## a-InGaZnO₄ (low density, 5.53 g/cc), O atom (bonded to 2 In and 1 Ga; 2.90 Å from the defect) at interstitial H (charge -1; as H on metal; nearest metals Ga at 1.5 Å, Ga at 2.5 Å, Zn at 2.8 Å, Ga at 3.3 Å and Ga at 3.4 Å)
r2SCAN results
remark: not checked against measurements; a learned potential made the glass; usually not the lowest form at this charge; includes a lasting rearrangement of the glass; without the cell's charged background, about 0.2 eV higher per unit of positive charge; with the core hole its sign may differ
initial-state contribution to the O 1s binding energy shift from the average over O atoms in the defect-free film: -0.11 eV
ΔEB(O 1s, initial state) with respect to the same site in the defect-free cell: -0.04 eV

## (101)-oriented α-cristobalite SiO₂ with a single-silanol surface concentration of 4.9 × 10¹⁴ cm⁻², C atom (in C9H16HfN2; bonded to H, 2 C and Hf; one of 5 alike) of the adsorbed product of the step O-Hf(C5H5)(NMe2)2* + H → O-Hf(C5H5)(NMe2)(NMeCH2)* + H2 (earlier: HfCp(NMe2)3 binds at O-H and loses NMe2 as HNMe2), adsorbate coverage of 0.61 per nm²
r2SCAN+rVV10 results
remark: the product may have lower forms
C–H bond length: 1.08 angstrom
r(C-C): 1.42 angstrom
C–Hf bond length: 2.49 angstrom
Δz above the uppermost heavy atom of the adsorbate-free surface: 2.7 angstrom

## isolated neutral Y–I atom pair, unrestricted formalism, lowest electronic state obtained
scalar-relativistic r2SCAN results
difference between the numbers of majority- and minority-spin electrons at 1.6 Å: 2
difference between the numbers of majority- and minority-spin electrons at 1.8 Å: 0.00
difference between the numbers of majority- and minority-spin electrons at 2 Å: 0.00
difference between the numbers of majority- and minority-spin electrons at 2.2 Å: 0.00
difference between the numbers of majority- and minority-spin electrons at 2.4 Å: 0.00

## β-Si3N4 [P63/m], Pb on Si's site, net spin 1 μB at charge -1 and 0 μB at charge -2
DD-r2SCAN results
remark: one charge is never the lowest (negative U); it has rearranged away from the named sites
mass-weighted displacement ΔQ between charge states -1 and -2: 26.31 amu^½ Å
largest atomic displacement between the -1 and -2 charge states: 1.76 angstrom

## the gas-phase dissociation n-C4F9 → n-C3F7 + CF2, parent molecule: nonafluorobutyl radical
r2SCAN-D4//ωB97X-D3(BJ) results
remark: not checked against measurements
dissociation energy at 0 K: 2.36 eV

## gaseous AsHF2, name: difluoroarsine
ωB97M-V//ωB97X-D3(BJ) results
remark: not checked against measurements
adiabatic ionization energy: 10.90 eV
AEA: 0.81 eV
vertical detachment energy (VDE) of the anion: 2.93 eV

## polycrystalline L12 Al3Sc interconnect line with a 1 nm nonconducting liner, trench twice as deep as wide, 295 K, diffuse walls, grain length three times the conductor's width
PBEsol + a Boltzmann-Landauer line model results
remark: not checked against measurements; some of the line model's inputs missed their lab checks; the grain boundaries' resistance may depend on the cell
resistance per length, 12 nm wide trench: 924 Ω/μm

## gas-phase reaction Y(nPr)3 → Y(nPr)2 + nPr
CCSD(T)//PBE0-D3(BJ) results
remark: not checked against measurements
ΔH_diss(298 K) of the bond: 284.4 kJ/mol

## dissociative ionization of gaseous B(GeH₃)Cl₂ into B(GeH₃)Cl + Cl⁺ + 2 e⁻ by electron impact
CCSD(T)//ωB97X-D3(BJ) results
remark: not checked against measurements
thermochemical reaction threshold ΔE(0 K): 17.95 eV

## additional N adatom on Rh(111) already carrying 6.0 N atoms/nm², 1.01 nm² of surface per periodic cell
optB88-vdW//rev-vdW-DF2 results
remark: the same calculation in rev-vdW-DF2 missed its lab check on clean surfaces; the layer rearranges into a lower form than its reference
ΔE_form (ref. NH₃(g) and H₂(g)): 1.16 eV
adsorption energy relative to that on the clean surface (positive = destabilized): 0.79 eV

## single Cu adatom on Mo(110) with Sb in a quarter of its top layer
r2SCAN+rVV10 results
remark: a lower site may have been missed; the added element's arrangement is assumed
d(ad–Mo), shortest, most stable site: 2.57 angstrom
adsorption height at the most stable site, measured from the clean surface's topmost atom: 1.35 angstrom
Bader charge at the most stable site: -0.23 e
adatom local spin magnetic moment, magnitude, by Hirshfeld analysis at the energetically most favourable site: 0.00 μ_B

## HfZrO₄ (HZO) [Pc, No. 7], Cu_Hf center, N↑ − N↓ equivalent to 3 μB at q = +2 and 4 μB at q = +1, higher-lying local minimum at q = +1
DD-r2SCAN + one-dimensional multiphonon theory with HSE06 coupling results
remark: the same atoms are lower as another defect; one charge is never the lowest (negative U); the host also self-traps holes; such values missed their lab check badly, and real capture can be far faster
hole capture cross section by direct multiphonon emission at 300 K for the defect in charge state +1: 3.3e-17 cm²

## O-transfer step from adsorbed HCO to the Co(0001) surface, HCO* → CH* + O*
optB88-vdW//rev-vdW-DF2 results
remark: the same calculation in rev-vdW-DF2 missed its lab check
forward activation barrier from the adsorbed reactant: 0.67 eV

## monoclinic hafnium oxide, (Hᵢ + Mg_Hf) complex, charge -1, C1 symmetry, local vibrational mode: the 2nd highest of 3, a bend or wag of H across its bond to O
HSE06 at r2SCAN's lattice results
harmonic wavenumber: 1179 cm-1

## wurtzite AlN with Zn on 4.17% of the cation sites and O on 4.17% of the anion sites, stress-free, one quasi-random Al46Zn2N46O2 cell
LDA results
ε⊥^S (static, E ⊥ c): 8.14
clamped static relative permittivity along the c axis: 9.57

## gas-phase reaction BH2(OEt) → BH2 + OEt
CCSD(T)//PBE0-D3(BJ) results
remark: not checked against measurements
ΔH_diss(298 K) of the bond: 588.4 kJ/mol